DFT results

TiHfCN (P4/mmm), -1% (001) biaxial strain; PET-OMat-S (machine-learned potential); lowest q = 0 optical phonon frequency ν_opt (minus sign if imaginary): 228.8 cm⁻¹